{"compound": "a-C:H (17 at.% H, density 1.867 g/cm³)", "method": "r²SCAN+rVV10", "remark": "a learned potential made the glass", "hydrostatic pressure [GPa]": -0.2}
{"compound": "a-SiN1.222 (density 3.076 g/cm³)", "method": "r²SCAN+rVV10", "remark": "a learned potential made the glass", "hydrostatic pressure [GPa]": -2.2}
{"compound": "a-SiN0.136 (density 2.424 g/cm³)", "method": "r²SCAN+rVV10", "remark": "a learned potential made the glass", "hydrostatic pressure [GPa]": 0.3}
{"compound": "a-SiC0.351 (density 2.414 g/cm³)", "method": "r²SCAN+rVV10", "remark": "a learned potential made the glass", "hydrostatic pressure [GPa]": -5.6}